We ran HSE06 on RaCa₂Bi₂ (Cmc2₁, No. 36) and found that its calculated E_g is 1.0 eV.
We ran HSE06 on BaPtH6 (R-3) and found that its calculated E_g is 3.7 eV.
When LiNbNi₂As₂ (R3m, No. 160) is calculated with r2SCAN, the calculated E_g is 0.3 eV.
When Cu₃TaTe₃S (R3m, No. 160) is calculated with HSE06, the calculated E_g is 1.7 eV.
We ran r²SCAN+rVV10 on Mn₂NBr (R3̄m, No. 166) and found that its calculated E_g is 1.9 eV.
We ran r2SCAN on Zr₂BeN (Cmcm, No. 63) and found that its calculated E_g is 0.0 eV.
We ran HSE06 on Cs2PdH4 (P42/mnm) and found that its calculated E_g is 4.2 eV.
We ran r²SCANh on Sr₂CaGeH₂ (Cmcm, No. 63) and found that its calculated E_g is 1.1 eV.